| compound | space group | theory | heat of formation [eV per atom] | experiment |
|---|---|---|---|---|
| LiLaTiO4 | P4/nmm, tetragonal | GGA-PBE | -3.05 | - |
| Pd3Br2Cl4 | C2/m, monoclinic | r²SCAN | -0.56 | - |
| Mg4TlSb3 | P4/mmm, tetragonal | r²SCAN | -0.39 | - |
| RbAg2VS4 | P2, monoclinic | r2SCAN+rVV10 | -0.78 | - |
| Mn7Ge2 | P-3m1, trigonal | GGA-PBE | -0.05 | - |
| La4Cd2As5 | P-3m1 | r²SCAN | -1.37 | - |
| Cu2Mn4Se5 | Cm, monoclinic | r²SCAN | -0.69 | - |
| RbScCr4Te8 | C2/m, monoclinic | r²SCAN | -0.73 | - |
| NdMo2SiN | Cmcm, orthorhombic | GGA-PBE | -0.71 | - |
| DyScS3 | R32, rhombohedral | r²SCAN | -2.26 | - |
| europium(II) carbodiimide | Pnnm, orthorhombic | r2SCAN+rVV10 | -0.96 | - |
| MgMn3Fe8O16 | R3m | r2SCAN+U | -1.89 | - |
| KZnMoF6 | Pmma | r²SCAN | -2.71 | - |
| LaPt4B4 | P4_2/n, tetragonal | r²SCAN | -0.56 | - |
| calcium hafnium oxide | R-3, rhombohedral | GGA-PBE | -3.32 | CaHfO3 (Pnma): formation enthalpy -425.1 kcal/mol, or -3.687 eV/atom (298 K) |
| CaRhAs | Pnma, orthorhombic | r²SCAN | -0.98 | - |
| Ir5Pd2P3 | Cmcm | r²SCAN | -0.46 | - |
| Rb4Ti4Si3O16 | R3m, rhombohedral | r²SCAN | -2.98 | - |
| K2Eu2OS2 | I4/mmm, tetragonal | GGA-PBE | -1.80 | - |
| SmRh2Ga7 | I4/mmm, tetragonal | r²SCAN | -0.55 | - |
| Li4IrO4 | Cm, monoclinic | r²SCAN | -1.52 | - |
| PbB2O3F2 | P31m, trigonal | GGA-PBEsol | -2.45 | - |
| Zn2GaSbN4 | Pc | r2SCAN+D4 | -0.23 | - |
| perovskite BiRhO3 | - | r²SCAN | -1.07 | - |
| YNbN2I2 | P2/c, monoclinic | r2SCAN+D4 | -1.41 | - |
| Cs2ClF2 | I4/mcm, tetragonal | r²SCAN | -2.25 | - |
| quaternary Heusler TiFeCoAl | - | r²SCAN | -0.47 | - |
| Sr2NdZn6 | Imma, orthorhombic | r²SCAN | -0.32 | - |
| Sc3Ir3BeSi2 | P-62m | r²SCAN | -1.08 | - |
| NaAgHg2F6 | R3, rhombohedral | r2SCAN+rVV10 | -1.78 | - |
| KZn2Sb2 | P-3m1, trigonal | r²SCAN | -0.30 | - |
| ZnTe | P63/mmc | GGA-PBE | -0.26 | ZnTe (zincblende (B3), F-43m): formation enthalpy -120 kJ/mol, or -0.624 eV/atom (298 K) |